Calculated properties

When Rh4NaS8 (space group #160) is calculated with r²SCAN, the volume is 22 Å³/atom.

When Cs3NiO3 (space group Amm2) is calculated with PBE0, the E_f is -1.1 eV per atom.